Calculations on Fe substituting for Ir in Ba2IrO4 (I4/mmm) (1 in 5) with DFT-LDA (remark: doubtful: it includes the strain energy of another functional's geometry) yield a substitution energy of -1.83 eV.
Calculations on the (100) surface of Pb2CdS3 (Imm2) (8.4 Å film) with DFT-LDA yield an EA of 3.88 eV.